Relaxed structures from a DFT study of O on C's site next to a vacancy of C in C (Fd-3m)

They can include metastable forms and reference structures, such as a clean host or a free molecule. Learned potentials proposed many of the starting structures, and made any amorphous part.

A periodic cell (C254O, charge +1, net moment 1 μB), relaxed in HSE06:
255
Lattice="-7.0913 7.0913 7.0913 7.0913 -7.0913 7.0913 7.0913 7.0913 -7.0913" pbc="T T T"
C 6.216 6.221 -6.194
C 7.112 5.34 -5.312
C 6.203 4.434 -4.428
C 4.432 6.205 -4.431
C 6.212 7.967 -4.442
C 7.922 6.148 -4.333
C 3.546 3.547 -3.546
C 7.092 3.547 -3.543
C 5.317 5.32 -3.543
C 3.546 7.092 -3.546
C 6.204 2.659 -2.658
C 9.749 2.661 -2.66
C 4.43 4.432 -2.658
C 2.659 6.205 -2.659
C 4.433 7.976 -2.661
C 2.659 9.752 -2.659
C 7.977 4.424 -2.646
C 6.193 6.205 -2.646
C 3.542 1.776 -1.77
C 7.091 1.773 -1.772
C 5.317 3.545 -1.772
C 8.863 3.542 -1.767
C 3.545 5.319 -1.772
C 7.089 5.317 -1.768
C 1.773 7.093 -1.772
C 5.313 7.091 -1.767
C 3.547 8.866 -1.774
C 1.773 10.64 -1.771
C 9.748 0.886 -0.888
C 4.431 2.656 -0.885
C 7.977 2.657 -0.883
C 11.517 2.663 -0.89
C 2.657 4.432 -0.887
C 6.202 4.43 -0.883
C 9.749 4.432 -0.884
C 0.886 6.207 -0.886
C 4.428 6.204 -0.883
C 7.976 6.204 -0.883
C 2.659 7.979 -0.886
C 6.203 7.977 -0.885
C 0.888 9.755 -0.884
C 3.552 -0.003 0.004
C 1.771 1.806 -0.039
C 5.319 1.771 0.001
C 8.863 1.772 0.001
C 12.398 1.776 -0.005
C 3.54 3.538 -0.003
C 7.09 3.544 0.002
C 10.634 3.547 0.001
C 1.772 5.32 0
C 5.314 5.315 0.001
C 0.001 7.093 0.001
C 3.544 7.092 0.002
C 7.09 7.09 0.001
C 1.774 8.867 0.001
C 0.004 10.645 0.005
O 0.802 0.965 0.802
C 9.75 -0.887 0.885
C 4.436 0.881 0.885
C 7.978 0.886 0.887
C 11.518 0.888 0.885
C 2.643 2.643 0.894
C 6.204 2.657 0.887
C 9.748 2.66 0.887
C 0.884 4.434 0.885
C 4.427 4.426 0.889
C 7.976 4.432 0.888
C -0.887 6.207 0.887
C 2.658 6.205 0.887
C 6.202 6.203 0.888
C 0.887 7.98 0.887
C 4.431 7.978 0.887
C -0.884 9.755 0.888
C 2.66 9.754 0.887
C 0.894 11.536 0.895
C 3.554 -1.77 1.775
C 7.093 -1.773 1.772
C 10.638 -1.771 1.772
C 5.321 -0.002 1.774
C 8.864 0 1.773
C 12.407 0.003 1.771
C 3.529 1.741 1.768
C -0.04 1.806 1.771
C 7.091 1.773 1.774
C 10.634 1.774 1.773
C 1.769 3.542 1.77
C 5.315 3.541 1.772
C 8.863 3.546 1.774
C -0.001 5.32 1.772
C 3.543 5.315 1.772
C 7.089 5.317 1.773
C -1.773 7.093 1.773
C 1.772 7.092 1.772
C 5.316 7.09 1.772
C 0.001 8.867 1.774
C 3.545 8.866 1.772
C -1.771 10.64 1.773
C 1.775 10.643 1.775
C 0.894 2.643 2.643
C 2.658 -2.653 2.659
C 9.751 -2.658 2.659
C 4.439 -0.89 2.66
C 7.978 -0.886 2.659
C 2.718 0.899 2.718
C 6.206 0.886 2.659
C 9.749 0.887 2.66
C 4.431 2.654 2.661
C 7.977 2.66 2.661
C 11.521 2.66 2.658
C -0.887 4.432 2.657
C 2.658 4.428 2.658
C 6.203 4.43 2.66
C -2.659 6.206 2.659
C 0.887 6.205 2.658
C 4.43 6.204 2.659
C 7.976 6.205 2.659
C -0.887 7.979 2.66
C 2.658 7.979 2.658
C 6.203 7.978 2.657
C -2.659 9.752 2.66
C 0.887 9.754 2.66
C 3.544 -3.542 3.545
C 5.321 -1.773 3.546
C 8.865 -1.771 3.544
C 3.546 -0.013 3.546
C 7.092 0.001 3.546
C 1.768 1.741 3.53
C -1.77 1.776 3.542
C 5.318 1.769 3.546
C 8.864 1.774 3.547
C -3.547 3.547 3.546
C -0.003 3.538 3.54
C 3.543 3.539 3.544
C 7.09 3.547 3.548
C -1.772 5.319 3.545
C 1.772 5.315 3.543
C 5.317 5.316 3.545
C -3.546 7.092 3.546
C 0.001 7.092 3.544
C 3.543 7.091 3.543
C 7.089 7.091 3.543
C -1.774 8.866 3.547
C 1.772 8.866 3.545
C 5.316 8.865 3.542
C 1.774 -1.77 3.554
C 0.004 -0.003 3.553
C 9.749 -4.431 4.43
C 4.431 -2.658 4.431
C 7.976 -2.656 4.428
C 2.66 -0.89 4.439
C 6.206 -0.886 4.432
C 0.885 0.881 4.436
C 4.44 0.885 4.44
C 7.978 0.888 4.433
C -0.885 2.656 4.431
C 2.661 2.654 4.431
C 6.206 2.66 4.434
C -2.658 4.432 4.43
C 0.889 4.426 4.427
C 4.432 4.43 4.432
C 7.979 4.437 4.436
C -4.431 6.205 4.432
C -0.883 6.204 4.428
C 2.658 6.204 4.43
C 6.203 6.206 4.431
C -2.661 7.976 4.433
C 0.886 7.978 4.431
C 4.427 7.979 4.427
C 5.316 -3.543 5.316
C 8.865 -3.538 5.31
C 3.546 -1.773 5.322
C 7.092 -1.77 5.317
C 1.773 -0.002 5.321
C 5.322 -0.001 5.322
C 0.001 1.771 5.319
C 3.546 1.769 5.318
C 7.092 1.775 5.321
C -1.772 3.545 5.317
C 1.772 3.541 5.316
C 5.319 3.546 5.319
C -3.543 5.32 5.317
C 0.001 5.315 5.314
C 3.545 5.316 5.317
C 7.089 5.324 5.324
C -1.767 7.091 5.314
C 1.772 7.09 5.317
C 5.309 7.09 5.309
C 3.542 8.865 5.316
C 7.967 -4.419 6.189
C 6.201 -2.655 6.201
C 4.432 -0.886 6.207
C 2.659 0.886 6.207
C 6.207 0.888 6.207
C -2.658 2.659 6.204
C 0.887 2.657 6.205
C 4.433 2.66 6.206
C -4.429 4.434 6.203
C -0.883 4.43 6.202
C 2.66 4.43 6.203
C 6.207 4.436 6.208
C -6.195 6.221 6.216
C -2.646 6.205 6.193
C 0.887 6.203 6.202
C 4.43 6.206 6.203
C -4.442 7.967 6.212
C -0.885 7.977 6.204
C 6.189 7.988 6.189
C 7.087 -3.537 7.087
C 1.772 -1.773 7.093
C 5.317 -1.77 7.092
C 3.546 0.001 7.093
C -1.773 1.773 7.092
C 1.774 1.773 7.091
C 5.32 1.775 7.092
C -3.544 3.547 7.092
C 0.002 3.544 7.09
C 3.548 3.547 7.09
C -5.313 5.34 7.112
C -1.768 5.317 7.089
C 1.773 5.317 7.089
C 5.323 5.324 7.089
C 0.001 7.09 7.09
C 3.543 7.091 7.09
C 7.053 7.094 7.053
C -4.334 6.148 7.922
C 6.189 -4.419 7.968
C 4.428 -2.656 7.977
C 2.658 -0.886 7.978
C 0.886 0.886 7.978
C 4.433 0.888 7.978
C -0.884 2.657 7.977
C 2.661 2.66 7.978
C -2.646 4.424 7.977
C 0.887 4.432 7.976
C 4.436 4.437 7.979
C -0.883 6.204 7.977
C 5.31 -3.538 8.865
C 3.544 -1.771 8.865
C 1.772 0 8.864
C 0.001 1.772 8.863
C 3.546 1.774 8.864
C -1.767 3.542 8.864
C 1.774 3.546 8.863
C 2.659 0.887 9.75
C -2.66 2.661 9.749
C 0.887 2.66 9.748
C -0.884 4.432 9.749
C 2.658 -2.658 9.751
C 1.772 -1.771 10.638
C 1.773 1.774 10.634
C 0 3.547 10.634
C 0.885 0.888 11.518
C -0.89 2.663 11.517
C 1.771 0.003 12.407
C -0.005 1.776 12.398

A periodic cell (C254O, net moment 2 μB), relaxed in HSE06:
255
Lattice="-7.0913 7.0913 7.0913 7.0913 -7.0913 7.0913 7.0913 7.0913 -7.0913" pbc="T T T"
C 6.218 6.216 -6.193
C 7.109 5.327 -5.308
C 5.319 7.093 -5.32
C 7.943 6.15 -4.377
C 4.434 6.204 -4.432
C 3.546 3.545 -3.546
C 7.092 3.545 -3.544
C 5.32 5.318 -3.545
C 3.547 7.091 -3.547
C 6.204 2.658 -2.658
C 9.749 2.659 -2.66
C 4.432 4.432 -2.659
C 7.981 4.424 -2.652
C 2.66 6.205 -2.66
C 6.201 6.207 -2.655
C 4.436 7.975 -2.662
C 3.54 1.774 -1.767
C 7.09 1.772 -1.771
C 5.317 3.545 -1.772
C 8.862 3.541 -1.769
C 3.546 5.318 -1.773
C 7.092 5.317 -1.773
C 1.773 7.092 -1.773
C 5.317 7.089 -1.771
C 3.548 8.864 -1.775
C 1.774 10.635 -1.774
C 2.648 0.874 -0.873
C 6.204 0.885 -0.886
C 9.749 0.886 -0.887
C 4.43 2.656 -0.884
C 7.977 2.656 -0.884
C 11.518 2.662 -0.89
C 2.658 4.433 -0.887
C 6.204 4.431 -0.886
C 0.886 6.206 -0.887
C 4.43 6.205 -0.885
C 2.66 7.978 -0.887
C 0.887 9.751 -0.886
C 2.657 11.519 -0.89
C 3.537 -0.01 0.018
C 7.09 -0.001 0
C 10.635 0 -0.001
C 1.771 1.805 -0.032
C 5.315 1.769 0.004
C 8.862 1.771 0.002
C 12.4 1.776 -0.003
C 3.54 3.539 -0.001
C 7.09 3.544 0.001
C 10.634 3.547 0
C 1.772 5.32 -0.001
C 5.316 5.316 0
C 0.001 7.093 0.002
C 3.545 7.091 0
C 1.774 8.865 0
C 0.004 10.64 0.004
O 0.798 0.974 0.798
C 6.203 -0.887 0.887
C 9.75 -0.886 0.887
C 4.426 0.882 0.89
C 7.977 0.885 0.887
C 11.52 0.887 0.886
C 2.648 2.645 0.899
C 6.204 2.658 0.887
C 9.749 2.659 0.887
C 0.885 4.435 0.886
C 4.429 4.428 0.889
C 7.977 4.432 0.886
C -0.887 6.206 0.887
C 2.659 6.205 0.887
C 6.204 6.204 0.886
C 0.887 7.978 0.887
C 4.432 7.978 0.886
C -0.886 9.751 0.887
C 2.659 9.751 0.887
C 0.89 11.529 0.89
C 3.543 -1.771 1.77
C 7.091 -1.773 1.772
C 10.638 -1.772 1.773
C 5.315 -0.002 1.774
C 8.863 0 1.773
C -0.032 1.805 1.771
C 3.537 1.755 1.783
C 7.09 1.772 1.774
C 10.635 1.773 1.773
C 1.771 3.544 1.771
C 5.32 3.546 1.775
C 8.863 3.546 1.774
C -0.001 5.32 1.773
C 3.544 5.317 1.773
C 7.091 5.319 1.773
C -1.774 7.092 1.774
C 1.773 7.092 1.773
C 5.318 7.09 1.772
C 0 8.865 1.774
C 3.545 8.864 1.772
C -1.774 10.635 1.774
C 1.774 10.64 1.774
C -0.873 0.874 2.648
C 0.898 2.645 2.648
C 2.659 -2.656 2.659
C 6.204 -2.659 2.658
C 9.751 -2.659 2.659
C 4.428 -0.886 2.659
C 7.977 -0.886 2.659
C 2.714 0.921 2.714
C 6.203 0.886 2.659
C 9.75 0.886 2.659
C 4.436 2.663 2.657
C 7.977 2.66 2.66
C -0.887 4.432 2.658
C 2.659 4.43 2.66
C 6.206 4.434 2.659
C -2.66 6.205 2.66
C 0.887 6.205 2.659
C 4.431 6.204 2.659
C -0.888 7.978 2.66
C 2.658 7.978 2.659
C 0.886 9.751 2.659
C -0.89 11.519 2.657
C 3.543 -3.544 3.544
C 7.091 -3.544 3.543
C 1.77 -1.771 3.544
C 5.316 -1.771 3.544
C 8.864 -1.771 3.544
C 0.017 -0.01 3.537
C 3.543 0.003 3.544
C 7.091 0.001 3.545
C -1.767 1.774 3.54
C 1.783 1.755 3.537
C 5.318 1.772 3.547
C 8.864 1.772 3.545
C -3.546 3.545 3.546
C -0.002 3.539 3.54
C 3.546 3.544 3.546
C 7.091 3.548 3.548
C -1.773 5.318 3.546
C 1.772 5.317 3.544
C 5.318 5.318 3.546
C -3.547 7.091 3.547
C 0 7.091 3.545
C 3.543 7.091 3.544
C -1.776 8.864 3.548
C 1.772 8.864 3.545
C 5.316 8.864 3.543
C 9.749 -4.432 4.431
C 4.43 -2.657 4.43
C 7.976 -2.656 4.428
C 2.659 -0.886 4.429
C 6.204 -0.885 4.432
C 0.89 0.882 4.426
C 4.439 0.882 4.44
C 7.977 0.887 4.432
C -0.884 2.656 4.43
C 2.657 2.663 4.436
C 6.205 2.66 4.433
C 9.75 2.658 4.43
C -2.659 4.432 4.432
C 0.888 4.428 4.429
C 4.432 4.432 4.432
C 7.98 4.435 4.436
C -4.432 6.204 4.434
C -0.885 6.205 4.43
C 2.659 6.204 4.432
C 6.204 6.206 4.431
C -2.662 7.975 4.436
C 0.886 7.978 4.432
C 4.428 7.979 4.429
C 5.315 -3.543 5.316
C 8.865 -3.538 5.311
C 3.543 -1.771 5.317
C 7.091 -1.77 5.317
C 1.774 -0.002 5.315
C 5.323 0.001 5.323
C 0.004 1.769 5.315
C 3.547 1.772 5.319
C 7.092 1.774 5.32
C -1.772 3.544 5.317
C 1.774 3.546 5.32
C 5.319 3.547 5.319
C -3.545 5.318 5.32
C 0 5.316 5.316
C 3.545 5.318 5.319
C 7.09 5.324 5.325
C -5.321 7.093 5.32
C -1.771 7.089 5.317
C 1.772 7.09 5.318
C 5.311 7.09 5.311
C 3.542 8.864 5.317
C 7.97 -4.419 6.191
C 2.658 -2.659 6.204
C 6.201 -2.655 6.201
C 0.887 -0.887 6.204
C 4.431 -0.885 6.204
C -0.886 0.885 6.204
C 2.659 0.886 6.204
C 6.207 0.887 6.208
C -2.659 2.658 6.204
C 0.887 2.658 6.204
C 4.433 2.66 6.206
C -0.886 4.431 6.204
C 2.659 4.434 6.206
C 6.207 4.434 6.208
C -6.193 6.216 6.219
C -2.655 6.207 6.201
C 0.886 6.204 6.204
C 4.431 6.206 6.205
C 6.191 7.985 6.191
C 7.088 -3.536 7.088
C 1.772 -1.773 7.091
C 5.316 -1.77 7.091
C 0 -0.001 7.09
C 3.545 0.001 7.091
C -1.772 1.772 7.09
C 1.774 1.772 7.09
C 5.32 1.774 7.092
C -3.545 3.545 7.092
C 0.001 3.544 7.09
C 3.548 3.548 7.091
C -5.309 5.327 7.109
C -1.773 5.317 7.092
C 1.773 5.319 7.092
C 5.325 5.324 7.09
C 7.059 7.093 7.059
C -4.377 6.15 7.943
C 6.191 -4.419 7.97
C 4.428 -2.656 7.976
C 2.658 -0.886 7.977
C 0.887 0.885 7.977
C 4.432 0.887 7.978
C -0.884 2.656 7.977
C 2.66 2.66 7.977
C -2.652 4.424 7.981
C 0.886 4.432 7.977
C 4.436 4.435 7.98
C 5.311 -3.538 8.865
C 3.543 -1.771 8.865
C 1.773 0 8.864
C 0.001 1.771 8.862
C 3.545 1.772 8.864
C -1.769 3.541 8.862
C 1.773 3.546 8.863
C 4.431 -4.432 9.749
C -0.887 0.886 9.749
C -2.66 2.659 9.749
C 0.886 2.659 9.749
C 2.659 -2.659 9.751
C 0.887 -0.886 9.75
C 2.659 0.886 9.75
C 4.43 2.658 9.751
C 1.772 -1.772 10.639
C -0.001 0 10.635
C 1.772 1.773 10.635
C 0.885 0.887 11.52
C -0.89 2.662 11.519
C -0.004 1.776 12.4

A periodic cell (C254O, charge -1, net moment 3 μB), relaxed in r2SCAN:
255
Lattice="-7.1195 7.1195 7.1195 7.1195 -7.1195 7.1195 7.1195 7.1195 -7.1195" pbc="T T T"
C 7.118 5.358 -5.355
C 5.344 7.133 -5.338
C 6.231 4.46 -4.455
C 6.171 7.975 -4.408
C 3.558 3.559 -3.555
C 7.119 3.568 -3.565
C 5.339 5.344 -3.562
C 3.558 7.119 -3.559
C 5.342 8.892 -3.569
C 2.67 2.666 -2.662
C 6.231 2.675 -2.672
C 9.785 2.674 -2.674
C 4.451 4.451 -2.67
C 8.008 4.462 -2.679
C 2.669 6.228 -2.667
C 6.234 6.231 -2.672
C 4.442 8.014 -2.664
C 2.67 9.79 -2.669
C 3.566 1.78 -1.778
C 7.121 1.784 -1.782
C 1.78 3.544 -1.759
C 5.342 3.563 -1.78
C 8.899 3.568 -1.786
C 3.56 5.339 -1.778
C 7.119 5.344 -1.783
C 1.779 7.118 -1.776
C 5.34 7.123 -1.783
C 3.555 8.899 -1.776
C 2.685 0.886 -0.886
C 6.233 0.892 -0.891
C 9.786 0.892 -0.891
C 4.457 2.674 -0.888
C 8.01 2.675 -0.893
C 11.562 2.665 -0.894
C 2.672 4.448 -0.883
C 6.233 4.453 -0.891
C 0.89 6.227 -0.886
C 4.451 6.232 -0.89
C 2.667 8.011 -0.887
C 0.89 9.79 -0.889
C 0.885 2.64 -0.848
C 7.122 0.002 0.002
C 10.676 0.002 0.002
C 1.85 1.78 0.034
C 5.347 1.782 0
C 8.9 1.783 -0.001
C -0.009 3.537 0.028
C 3.574 3.57 0.006
C 7.122 3.563 -0.001
C 1.777 5.335 0.006
C 5.344 5.345 0
C 0 7.118 0.003
C 3.559 7.121 0.001
C 1.778 8.901 0.002
C 2.685 -0.885 0.885
C 6.233 -0.89 0.892
C 9.786 -0.891 0.892
C 4.462 0.893 0.893
C 8.01 0.891 0.89
C 11.569 0.892 0.891
C 2.701 2.689 0.902
C 6.235 2.672 0.89
C 9.789 2.671 0.89
C 0.889 4.441 0.898
C 4.459 4.458 0.891
C 8.011 4.452 0.889
C -0.89 6.227 0.892
C 2.67 6.23 0.891
C 6.232 6.234 0.889
C 0.888 8.01 0.891
C 4.45 8.012 0.889
C -0.89 9.791 0.891
C 2.669 9.793 0.89
C 0.888 11.577 0.888
O 1.141 0.978 0.977
C 3.566 -1.778 1.779
C 7.121 -1.782 1.783
C 1.85 0.035 1.779
C 5.347 0.001 1.782
C 8.9 -0.001 1.782
C 3.582 1.79 1.789
C 7.123 1.78 1.779
C 10.681 1.78 1.78
C 1.777 3.556 1.793
C 5.347 3.564 1.781
C 8.9 3.561 1.779
C -0.001 5.334 1.782
C 3.565 5.346 1.781
C 7.121 5.342 1.779
C -1.78 7.119 1.781
C 1.777 7.12 1.779
C 5.341 7.123 1.78
C -0.001 8.902 1.78
C 3.559 8.902 1.779
C 1.778 10.685 1.778
C 0.885 -0.848 2.639
C 2.67 -2.662 2.666
C 6.231 -2.672 2.674
C 9.785 -2.674 2.673
C 4.457 -0.888 2.673
C 8.01 -0.893 2.674
C 11.562 -0.894 2.665
C 2.701 0.902 2.688
C 6.235 0.89 2.672
C 9.789 0.89 2.67
C -2.668 2.669 2.668
C 0.947 2.738 2.738
C 4.462 2.676 2.675
C 8.011 2.668 2.668
C -0.888 4.443 2.668
C 2.679 4.459 2.67
C 6.232 4.451 2.668
C -2.67 6.229 2.671
C 0.889 6.229 2.669
C 4.45 6.234 2.667
C -0.89 8.01 2.67
C 2.665 8.011 2.666
C -2.67 9.79 2.672
C 0.889 9.794 2.667
C 1.78 -1.758 3.544
C -0.009 0.028 3.537
C 3.558 -3.555 3.559
C 7.119 -3.565 3.568
C 5.342 -1.78 3.562
C 8.899 -1.786 3.567
C 3.574 0.006 3.57
C 7.122 -0.001 3.562
C 1.777 1.793 3.556
C 5.347 1.781 3.564
C 8.9 1.779 3.56
C -3.558 3.558 3.558
C 0.01 3.558 3.557
C 3.564 3.563 3.563
C 7.122 3.555 3.555
C -1.777 5.336 3.558
C 1.779 5.343 3.561
C 5.338 5.34 3.556
C 8.899 5.339 3.559
C -3.56 7.12 3.562
C 0 7.12 3.559
C 3.553 7.123 3.553
C 7.118 7.119 3.561
C -1.779 8.901 3.56
C 1.777 8.903 3.556
C 5.338 8.899 3.562
C 2.672 -0.882 4.448
C 0.889 0.898 4.44
C -0.888 2.668 4.442
C -2.669 4.449 4.448
C 8.007 4.44 4.44
C -0.889 6.23 4.449
C 2.666 6.232 4.448
C 6.223 6.227 4.442
C 0.889 8.012 4.448
C 4.435 8.01 4.439
C 6.231 -4.454 4.46
C 4.451 -2.669 4.451
C 8.008 -2.679 4.462
C 6.233 -0.89 4.452
C 4.459 0.892 4.458
C 8.011 0.889 4.452
C 2.679 2.67 4.459
C 6.232 2.668 4.451
C 0.886 4.459 4.459
C 4.45 4.451 4.45
C -4.452 6.23 4.454
C -2.667 8.01 4.45
C 5.339 -3.562 5.344
C 3.56 -1.778 5.339
C 7.119 -1.782 5.344
C 1.777 0.006 5.334
C 5.344 0 5.344
C -0.001 1.783 5.334
C 3.565 1.781 5.346
C 7.121 1.78 5.342
C -1.777 3.558 5.336
C 1.779 3.562 5.342
C 5.338 3.556 5.34
C 8.899 3.56 5.338
C -3.559 5.34 5.339
C 0.002 5.345 5.345
C 3.553 5.339 5.339
C 7.117 5.319 5.319
C -5.346 7.12 5.347
C -1.776 7.12 5.338
C 1.778 7.122 5.34
C 5.314 7.122 5.321
C 3.552 8.903 5.334
C 7.118 -5.354 5.357
C 2.669 -2.667 6.228
C 6.234 -2.671 6.231
C 0.89 -0.886 6.227
C 4.451 -0.89 6.231
C -0.89 0.893 6.227
C 2.67 0.891 6.23
C 6.232 0.889 6.233
C -2.67 2.672 6.229
C 0.889 2.67 6.229
C 4.45 2.667 6.234
C -0.889 4.45 6.229
C 2.666 4.448 6.231
C 6.223 4.443 6.227
C -4.452 4.454 6.23
C -2.662 6.228 6.228
C 0.889 6.233 6.233
C 4.436 6.227 6.226
C 7.987 6.217 6.216
C 6.207 7.995 6.223
C 6.962 6.975 6.975
C 5.344 -5.337 7.132
C 3.558 -3.559 7.119
C 1.779 -1.776 7.118
C 5.34 -1.782 7.122
C 0 0.003 7.118
C 3.559 0.001 7.12
C -1.78 1.782 7.118
C 1.777 1.779 7.12
C 5.341 1.78 7.123
C -3.56 3.563 7.119
C 0 3.559 7.12
C 3.553 3.554 7.122
C 7.118 3.561 7.119
C -5.346 5.347 7.119
C -1.776 5.339 7.119
C 1.778 5.34 7.122
C 5.314 5.321 7.121
C -3.543 7.118 7.117
C 6.171 -4.407 7.975
C 4.442 -2.664 8.014
C 2.667 -0.886 8.011
C 0.888 0.891 8.01
C 4.45 0.89 8.011
C -0.89 2.671 8.01
C 2.665 2.666 8.011
C 0.889 4.448 8.012
C 4.435 4.439 8.009
C -2.667 4.451 8.01
C 6.207 6.224 7.995
C 5.342 -3.569 8.892
C 3.555 -1.776 8.899
C 1.778 0.002 8.9
C -0.001 1.781 8.901
C 3.559 1.78 8.902
C -1.779 3.56 8.901
C 1.777 3.557 8.903
C 5.338 3.562 8.899
C 3.552 5.335 8.902
C 2.67 -2.668 9.789
C 0.89 -0.888 9.79
C -0.89 0.892 9.79
C 2.669 0.89 9.793
C -2.67 2.672 9.79
C 0.889 2.668 9.794
C 1.778 1.778 10.685
C 0.888 0.888 11.576
